crystal	space group	system	theory	remark	result
Cu2Ga3Hf2	Cmcm, no. 63	(001) facet	r2SCAN	-	surface formation energy 1.63 J m⁻²
NiCu4Zn	Pmma	(113) surface	RPBE	relaxed again to a volume 8% larger than its try's	RPBE adsorption energy of H -0.39 eV
CsThIr4Ge4	P4/nmm	-	PBEsol	-	formation energy -0.54 eV/atom
MoO6Te	R-3, no. 148	-	r2SCAN	-	ρ_calc 5.49 g cm⁻³; E_hull (compound itself excluded from the hull) 56 meV per atom; cohesion energy 4.56 eV/atom
F7Nb3	Cmce, no. 64	-	r²SCAN+rVV10	-	ρ_calc 4.79 g cm⁻³; E_hull (compound itself excluded from the hull) 25 meV per atom; cohesion energy 5.61 eV/atom
FeGaO6Y2	P31m, no. 157	ion: O, by: vacancy, directions: 1	a learned potential (on structures that it relaxed and DFT didn't)	-	O vacancy migration barrier along the lowest-energy path (machine-learning potential) 1.11 eV
Nb4Rh17Te4	Cm, no. 8	-	r2SCAN	-	formation energy -0.52 eV/atom
B5Ba2LiO10	P21/m, no. 11	-	r2SCAN	-	volume 11.7 A^3/atom
Bi2Sb2Te3	R-3m, no. 166	-	r²SCAN+rVV10	-	volume 33.4 A^3/atom
HfRu8Si7	P4/mmm, no. 123	-	r2SCAN	-	meta-GGA (r2SCAN) adsorption energy for *O -1.28 eV; r2SCAN-calculated ΔΔE_ads(C − O) 3.25 eV
Sc5Pd4Pt5ZnSn4	I-4	-	LDA	-	incompressibility 155 GPa
BaC3Ga	P6/mmm, no. 191	-	r²SCAN+rVV10	-	magnetic moment 0.00 μB per atom